Simulation summary

CsCuSe4 in P212121, neutral Se vacancy (next to 1 Cu and 1 Se), 48-atom cell, from the pure elements
functional: HSE
remark: doubtful: it includes the strain energy of another functional's geometry
ΔE_f: 0.72 eV